Calculated properties

harmonic transition-state theory on optB88-vdW//rev-vdW-DF2 run on reaction HI* + O* → OH* + I* on Al-terminated γ-TiAl(110) (remark: the same calculation in rev-vdW-DF2 missed its lab check on barriers; a lower minimum than the products' lies just after the saddle) finished: log10 of the backward rate constant in s⁻¹ (300 °C, per site at unit coverages) = 9.8
r2SCAN+rVV10 run on InGaZnO4 (amorphous, 6.9 surface OH per nm²), Al atom (in CH4AlO; bonded to O and C, and to 2 O of the surface) of the adsorbed product of the step O-AlMe2* + H2O → O-AlMe(OH)* + CH4 (earlier: AlMe3 monomer binds at O-H and loses Me as CH4), coverage 0.86 per nm² (remark: one small patch, and a learned potential made the glass; the surface is metastable, as it has a lower form; the product may have lower forms) finished: bond length Al-O = 1.74 Å, bond length Al-C = 1.95 Å, shortest bond length Al-O (to the surface) = 1.81 Å, longest bond length Al-O (to the surface) = 1.83 Å, height above the adsorbate-free surface's top heavy atom = 0.3 Å
HSE06 ΔSCF on r2SCAN+rVV10 geometries run on SiO2 (amorphous, 4.1 surface OH per nm²), surface Si atom (bonded to 3 O, and to S of the adsorbate; 1.7 Å below the adsorbate-free surface's top heavy atom) beside the adsorbed product of the step OH* + EtSH → SEt* + H2O, coverage 0.69 per nm² (remark: its lab check passed, but had no case like this; one small patch, and a learned potential made the glass; the surface is metastable, as it has a lower form; the product may have lower forms) finished: core-level Si 2p3/2 binding energy (from the vacuum level of the adsorbate-free surface, calibrated to one measured line) = 108.43 eV, core-level Si 2p3/2 binding-energy shift (relative to the substrate's own line) = -0.48 eV
r2SCAN+rVV10 run on polar orthorhombic ZrO2 (space group 29) with a cation-site Ge fraction of 6.25%, (001) film at 0% biaxial strain, one quasi-random Zr30Ge2O64 cell (remark: not checked against measurements) finished: calculated band gap (counting any defect levels) = 4.30 eV
PBEsol on r2SCAN+rVV10 geometries run on substrate-free ZrO2 film 6 cation layers thick, cut parallel to the (001) plane of the tetragonal P42/nmc crystal, indexed on a 3.6 × 3.6 × 5.2 Å cell, with 1 H2O taken up on each face per 26 Å² cell (remark: not checked against measurements) finished: energy of the crystal that it was cut from relative to the bulk monoclinic (P21/c) phase = 78.7 meV per cation
GGA-PBEsol run on cobalt disilicide (Fm-3m), fluorite-type structure, under a constant hydrostatic pressure of 8 GPa, in tension along [100], other stresses relaxed, stress and strain counted from the hydrostatic state finished: true tensile stress (at 1% tensile strain) = 1.53 GPa, true tensile stress (at 2.5% tensile strain) = 3.59 GPa, true tensile stress (at 5% tensile strain) = 6.66 GPa, true tensile stress (at 7.5% tensile strain) = 9.58 GPa, true tensile stress (at 10% tensile strain) = 12.4 GPa, true tensile stress (at 12.5% tensile strain) = 14.9 GPa
optB88-vdW//rev-vdW-DF2 run on CC(O)CHC(C)O_ads on rhodium (211) (remark: the same calculation in rev-vdW-DF2 missed its lab check) finished: formation energy (against CH4(g), H2O(g) and H2(g)) = 5.89 eV
rev-vdW-DF2//r2SCAN+rVV10 run on solid LiF (Fm-3m), etch reaction LiF(s) + 2 pyridine(g) → LiF(py)2(g) (py = pyridine) (remark: only r2SCAN+rVV10 has a lab check's verdict) finished: overall reaction energy per atom removed = 1.05 eV
ωB97M-V/SMD//B3LYP-D4 run on first transition state in the aqueous oxidation of the Si-Si bond of SiH(OSiH3)(SiH3)-SiH3 (a cluster model of silicon's native oxide) by HO2⁻, 3 further explicit waters, etchant at 1 mol/L, multistep oxidation; at this point: Si-O forms finished: Si-Si Wiberg bond order (bond to the leaving group) = 0.96, intrinsic atomic orbital charge on the central Si = 0.67 e, intrinsic atomic orbital charge on the leaving Si = 0.37 e, Si-O Wiberg bond order (forming bond) = 0.10
optB88-vdW//rev-vdW-DF2 run on SiH3OC(CH3)(CHC(CH3)(O)) adsorbed on Si-terminated MnP-type RhSi(011) (axes b < a < c) (remark: the same calculation in rev-vdW-DF2 missed its lab check on binding energies; a lower, chelated state may have been missed) finished: harmonic free energy of adsorption at 10 Pa (200 °C) = -0.60 eV, harmonic free energy of adsorption at 10 Pa (300 °C) = -0.29 eV, harmonic free energy of adsorption at 10 Pa (400 °C) = 0.01 eV
scalar-relativistic MP2 run on isolated neutral Cl–Pd diatomic system, lowest electronic state found, relative to the separate atoms (remark: not checked against measurements) finished: interaction energy (1.3 Å apart) = 24.72 eV, interaction energy (1.4 Å apart) = 14.64 eV, interaction energy (1.5 Å apart) = 8.096 eV, interaction energy (1.6 Å apart) = 3.915 eV, interaction energy (1.8 Å apart) = -0.404 eV, interaction energy (2 Å apart) = -2.034 eV
r2SCAN-D4/SMD//B3LYP-D4 run on cleavage of the Si–N bond by HF in water for the Si(NH2)3-NHCH3 cluster model of SiCN, 3 further explicit waters, etchant at 1 mol/L, associative path (remark: this method missed its lab check; the change with temperature is unreliable; ωB97M-V's Si-N barriers are far below those from measured etch rates) finished: log10 of the Eyring rate per bond in s⁻¹ (80 °C, 1 mol/L of etchant) = 9.2
transition-state theory on optB88-vdW//r2SCAN+rVV10 run on a-Al2O3 with an OH site density of 7.2 sites/nm², W(CO)6 adsorbed on a full inhibitor layer of aniline (bound by aniline + OH* → C6H6N* + H2O; 4.5 per nm²), 1.11 nm² cell, gas at 10 Pa (remark: not checked against measurements; one patch of a glass that a learned potential made; the slab has a lower form; with estimated vibrations) finished: log10 of the equilibrium fractional coverage by the intact molecule, ignoring reactions (250 °C) = -8.9
RPBE on rescaled r2SCAN geometries run on molybdenum (Im-3m), freestanding 1.12 nm thick membrane with (110) surface orientation, made, 5 atomic layers (remark: this method missed its lab check on elements' work functions) finished: work function = 4.33 eV
PBEsol on HSE06 geometries run on h-boron nitride (P63/mmc), hydrogen–hydrogen defect pair (H_{i}–H_{i}), at the measured lattice, charge +1, spin 1/2, about Cs symmetry, nucleus: B with 3 N at 1.43 to 1.46 Å, 2.95 Å from the atom with the most spin, mean of 2 alike (remark: this charge is never the stable one) finished: isotropic ¹¹B hyperfine coupling a = -3.08 MHz, axial ¹¹B hyperfine coupling b (A∥ = a + 2b) = -0.98 MHz, quadrupole coupling eQVzz/h of ¹¹B = 3.41 MHz, net spin on the atom (in its Voronoi cell) = 0.013 electrons
optB88-vdW//rev-vdW-DF2 run on an adlayer of NH2 on Al-terminated θ-CuAl2(001), 1.46 nm² cell (remark: not checked against measurements; the surface itself rearranges) finished: mean formation energy per adsorbate (8.2 per nm², against NH3(g) and H2(g)) = -1.01 eV, mean formation energy per adsorbate (10.9 per nm², against NH3(g) and H2(g)) = -0.95 eV
transition-state theory on rev-vdW-DF2//r2SCAN+rVV10 run on a-HfO2 with an OH site density of 6.7 sites/nm², reaction O-H* + Hf(MeCp)2Me(OMe) → O-Hf(MeCp)2(OMe)* + CH4 (Hf(MeCp)2Me(OMe) = methoxo(methyl)bis(methylcyclopentadienyl)hafnium) at a full inhibitor layer of butanethiol (bound by BuSH + OH* → C4H9S* + H2O; 3.3 per nm²), less one molecule per cell,, 1.19 nm² cell, gas at 10 Pa (remark: not checked against measurements; one patch of a glass that a learned potential made; with estimated vibrations) finished: log10 of the rate constant of the reaction from the adsorbed state in s⁻¹ (250 °C) = 4.0
r2SCAN+rVV10 run on wurtzite cadmium sulfide, substitutional nitrogen impurity at the sulfur site (N_{S}) (remark: this charge state isn't settled) finished: distance from the N atom to its nearest neighbour, S (charge +3) = 1.59 Å, displacement of the N atom from the lattice site (charge +3) = 2.48 Å, distance from the N atom to its nearest neighbour, S (charge +2) = 1.68 Å, displacement of the N atom from the lattice site (charge +2) = 1.37 Å, distance from the N atom to its nearest neighbour, Cd (charge 0) = 2.19 Å, displacement of the N atom from the lattice site (charge 0) = 0.03 Å
DD-PBE0 on HSE06 geometries run on 4H-silicon carbide, hydrogen–boron defect pair (H_{i}–B_{Si}), 4H polytype, charge -1, spin 1/2, on the hexagonal site of Si, about C3v symmetry finished: net spin on all the B atoms = 0.32 electrons, net spin on all the C atoms = 0.25 electrons, net spin on all the H atoms = 0.03 electrons, net spin on all the Si atoms = 0.40 electrons
rev-vdW-DF2 run on *Ru(C2H5)Cl3 → *Ru(C2H4)Cl3 + *H on RuAl(100) (Al-terminated) finished: C-H distance in the transition state (breaking bond) = 1.54 Å, magnitude of the transition state's imaginary frequency (rigid slab) = 1399 cm-1, net Bader charge on the adsorbate in the transition state = -3.20 e, zero-point correction to the forward barrier = -0.19 eV
r2SCAN+rVV10 run on Ru (0001), bare, reaction Hf(NEtMe)4 → Hf(NEtMe)3* + NEtMe* (Hf(NEtMe)4 = tetrakis(ethylmethylamido)hafnium) at a full inhibitor layer of acetylacetone (enol) (bound by Hacac → C5H7O2* + ½ H2; 2.5 per nm²), 1.57 nm² cell (remark: the inhibitors move aside, over an unknown barrier) finished: reacting Hf-N distance at the transition state = 2.67 Å, reacting N-Ru distance at the transition state = 2.26 Å
r2SCAN+rVV10 run on W (110), bare, methoxo(methyl)bis(methylcyclopentadienyl)hafnium adsorbed, 1.13 nm² cell (remark: crowded by its periodic images; the adsorbed molecule has a nearly broken bond) finished: molecular adsorption energy (negative if bound) = -3.11 eV
harmonic transition-state theory on rev-vdW-DF2 run on the reaction BH2OC(CH3)(CHC(CH3)(O))* → acac* + BH2* on Cu(111), acac: acetylacetonate (remark: this method missed its lab check on barriers) finished: log10 of the forward rate constant in s⁻¹ (200 °C) = 2.8, log10 of the forward rate constant in s⁻¹ (300 °C) = 4.6, log10 of the forward rate constant in s⁻¹ (400 °C) = 5.9, log10 of the backward rate constant in s⁻¹ (300 °C, per site at unit coverages) = 10.5, log10 of the reaction probability per collision from the gas (300 °C) = -11.3
r²SCAN run on an extra Zn atom in amorphous Al2O3, charge +2, mean over cells' lowest sites (remark: a learned potential made the glass) finished: Bader charge of Zn = 1.33 e, net spin moment = 0 μB